DFT results

Within HSE06, O on N's site next to P on Si's site in beta-Si3N4 [P63/m] (charge -1, spin 1/2, on the N site with 3 Si at a mean 1.73 Å, about C1 symmetry, nucleus: P with 2 N at 1.74 to 1.76 Å, part of the defect and with the most spin) (remark: this charge is never the stable one; the isotropic part lacks core polarization) is found to have a ³¹P principal hyperfine coupling constant (smallest in magnitude) of 50.3 MHz, a ³¹P A-tensor principal component of second-largest magnitude of 77.8 MHz and a ³¹P HFC A$_{zz}$ (principal value of largest magnitude) of 852 MHz.
A vacancy of Ga next to a vacancy of P in zinc-blende GaP [F-43m] (charge +2, spin 1, about Cs symmetry, nucleus: P with 4 Ga at 2.36 to 2.37 Å, 7.63 Å from the atom with the most spin, mean of 2 alike) was studied in HSE06 (remark: the isotropic part lacks core polarization), where its ³¹P principal hyperfine coupling constant (smallest in magnitude) equals 7.30 MHz, its ³¹P A-tensor principal component of second-largest magnitude equals 7.65 MHz and its ³¹P HFC A$_{zz}$ (principal value of largest magnitude) equals 27.1 MHz.
Interstitial phosphorus in zinc-blende InP (charge +2, spin 1/2, about C3v symmetry, nucleus: P with 4 In at 2.50 to 2.57 Å, 4.93 Å from the atom with the most spin, mean of 3 alike) was studied in HSE06 (remark: this charge is never the stable one; the isotropic part lacks core polarization), where its ³¹P principal hyperfine coupling constant (smallest in magnitude) equals 16.4 MHz, its ³¹P A-tensor principal component of second-largest magnitude equals 16.4 MHz and its ³¹P HFC A$_{zz}$ (principal value of largest magnitude) equals 27.6 MHz.